{"compound": "beta-LiAl", "space_group": "Fd-3m", "method": "HSEsol", "formation enthalpy [eV/atom]": -0.21, "measured": "formation enthalpy -13 kcal/mol, or -0.282 eV/atom (298 K)"}
{"compound": "strontium magnesium fluoride (SrMgF₄)", "space_group": "P2₁", "method": "vdW-DF-cx", "formation enthalpy [eV/atom]": -3.81}
{"compound": "thallium bismuth telluride (TlBiTe₂)", "space_group": "R-3m", "method": "revPBE", "formation enthalpy [eV/atom]": -0.33}
{"compound": "rock-salt cadmium oxide", "method": "HSE06", "formation enthalpy [eV/atom]": -1.03, "measured": "formation enthalpy -254.6 kJ/mol, or -1.319 eV/atom (cubic, 293 K)"}
{"compound": "willemite-type zinc germanate", "method": "PBE", "formation enthalpy [eV/atom]": -1.55}
{"compound": "zircon-type dysprosium vanadate", "method": "r²SCANh", "formation enthalpy [eV/atom]": -3.33}
{"compound": "KIn(TeO3)2", "space_group": "Pnma", "method": "r²SCAN0", "formation enthalpy [eV/atom]": -1.46}
{"compound": "manganese metagermanate (MnGeO₃)", "space_group": "Pbca", "method": "revPBE+D3", "remark": "D3 may have made this false", "formation enthalpy [eV/atom]": -1.57}